DFT results

CaCu<sub>2</sub>Ge<sub>2</sub> (calcium copper germanide) (I4/mmm) | TM | density of states within about 0.2 eV of the Fermi level: 0.308 states/eV per atom
NbIr<sub>2</sub>Cu intermetallic (P4/mmm) | OFR2 | density of states within about 0.2 eV of the Fermi level: 0.246 states/eV per atom | mean Fermi velocity: 5.149 10⁵ m/s
HfTiCu intermetallic (P4/nmm) | revTPSS | density of states within about 0.2 eV of the Fermi level: 0.600 states/eV per atom
Mo<sub>2</sub>N (molybdenum nitride) (P-31m) | DFT-HSE06 | density of states within about 0.2 eV of the Fermi level: 0.475 states/eV per atom
Mg3Co2Cu (Cmmm) | vdW-DF-cx | density of states within about 0.2 eV of the Fermi level: 0.774 states/eV per atom
MgCd3S2Se2 (R-3m) | SOGGA | density of states within about 0.2 eV of the Fermi level: 0.066 states/eV per atom
GeSiTa (F222) | AM05 | density of states within about 0.2 eV of the Fermi level: 0.287 states/eV per atom
CGe<sub>4</sub>Si<sub>5</sub> (R3m), ε_[0001] = -2%, uniaxial | DFT-PBEsol | density of states within about 0.2 eV of the Fermi level: 0.091 states/eV per atom | energy relative to the unstrained cell: 4.615 meV/atom | uniaxial stress, positive in tension: -3.898 GPa
MgScPtAu intermetallic (F-43m), at the lattice parameters of MgScPtCu | DFT (LDA) | density of states within about 0.2 eV of the Fermi level: 0.426 states/eV per atom | mean Fermi velocity: 8.559 10⁵ m/s
Sr3AuN (No. 221) | rev-vdW-DF2 | density of states within about 0.2 eV of the Fermi level: 0.534 states/eV per atom
Ca2Rh3Ni (R-3m), -1% uniaxial strain along [1-100] | DFT-PBEsol | density of states within about 0.2 eV of the Fermi level: 0.898 states/eV per atom | energy relative to the unstrained cell: 0.812 meV/atom | uniaxial stress, positive in tension: -1.590 GPa
CdPb<sub>4</sub>SSe<sub>4</sub> (I-4m2), at the lattice parameters of CdHg<sub>4</sub>SSe<sub>4</sub> | DFT-PBEsol | density of states within about 0.2 eV of the Fermi level: 0.172 states/eV per atom
La<sub>3</sub>STe<sub>2</sub> (P-3m1) | DFT-PBEsol | density of states within about 0.2 eV of the Fermi level: 0.677 states/eV per atom | shear modulus (Hill average): 29.62 GPa | Young's modulus (Hill average): 77.71 GPa | elastic constant C11: 106.6 GPa | elastic constant C12: 36.82 GPa | elastic constant C13: 61.37 GPa
ReB2 (R-3m), +1.6% biaxial strain in the (10-10) plane | BEEF-vdW | density of states within about 0.2 eV of the Fermi level: 0.315 states/eV per atom | energy relative to the unstrained cell: 9.410 meV/atom | mean in-plane stress, positive in tension: 10.10 GPa
SrGa<sub>2</sub> intermetallic (I4<sub>1</sub>/amd) | vdW-DF2 | density of states within about 0.2 eV of the Fermi level: 0.654 states/eV per atom
Pd | optB88-vdW | density of states within about 0.2 eV of the Fermi level: 2.331 states/eV per atom | mean Fermi velocity: 2.755 10⁵ m/s
Nb<sub>5</sub>VMo<sub>2</sub> intermetallic (C2), ε_[100] = -1.5%, uniaxial | rVV10 | density of states within about 0.2 eV of the Fermi level: 1.015 states/eV per atom
La2PdIrGa4 (Amm2) | vdW-DF-cx | density of states within about 0.2 eV of the Fermi level: 0.631 states/eV per atom
Mo<sub>7</sub>Au intermetallic (P4/mmm) | HSE12s | density of states within about 0.2 eV of the Fermi level: 0.751 states/eV per atom
AgAuS2 (C2/m) | DFT-r2SCAN | density of states within about 0.2 eV of the Fermi level: 0.096 states/eV per atom
C<sub>2</sub>Ge<sub>2</sub>SnTa<sub>5</sub> (R3m) | DFT-HSE06 | density of states within about 0.2 eV of the Fermi level: 0.495 states/eV per atom
NbMo<sub>2</sub>C (niobium molybdenum carbide) (Cmcm) | DFT-PBEsol | density of states within about 0.2 eV of the Fermi level: 0.610 states/eV per atom | shear modulus (Hill average): 122.1 GPa | Young's modulus (Hill average): 320.6 GPa | Poisson's ratio (Hill average): 0.312 | longitudinal speed of sound in a polycrystal: 6.879 km/s | transverse speed of sound in a polycrystal: 3.593 km/s
SrAg<sub>4</sub>Sb<sub>2</sub> (strontium silver antimonide) (R-3m) | DFT-PBEsol | density of states within about 0.2 eV of the Fermi level: 0.173 states/eV per atom
Hf3ZrC2N2 (P4/mmm) | DFT (LDA) | density of states within about 0.2 eV of the Fermi level: 0.215 states/eV per atom
Nb3AuN (No. 221) | r2SCAN+D3(BJ)-ATM+SOC | density of states within about 0.2 eV of the Fermi level: 0.820 states/eV per atom
B<sub>2</sub>Ga<sub>2</sub>P<sub>5</sub>Sb (Cm), at the lattice parameters of Ga<sub>2</sub>AlB<sub>2</sub>P<sub>5</sub> | DFT-PBEsol | density of states within about 0.2 eV of the Fermi level: 0.240 states/eV per atom
ZrAgPdAl intermetallic (I-4m2), at the lattice parameters of ZrRhPdAl | DFT (LDA) | density of states within about 0.2 eV of the Fermi level: 0.463 states/eV per atom | mean Fermi velocity: 3.357 10⁵ m/s
MgYAuGa intermetallic (F-43m) | DFT (LDA) (remark: doubtful) | density of states within about 0.2 eV of the Fermi level: 0.326 states/eV per atom | mean Fermi velocity: 8.398 10⁵ m/s
Mn<sub>2</sub>N (manganese nitride) (P6<sub>3</sub>/mmc), under biaxial strain of +3.6% in the (0001) plane | DFT-PBEsol | density of states within about 0.2 eV of the Fermi level: 0.769 states/eV per atom | energy relative to the unstrained cell: 42.96 meV/atom | mean in-plane stress, positive in tension: 21.42 GPa
RuB (P63/mmc) | DFT-HSE06 | density of states within about 0.2 eV of the Fermi level: 0.189 states/eV per atom | mean Fermi velocity: 8.967 10⁵ m/s
ZrWSe<sub>4</sub> (zirconium tungsten selenide) (P2/m) | vdW-DF3-opt2 | density of states within about 0.2 eV of the Fermi level: 0.539 states/eV per atom
GaNaSTe (P-3m1), at the lattice parameters of InGaSTe | HSE06+D3(BJ) | density of states within about 0.2 eV of the Fermi level: 0.586 states/eV per atom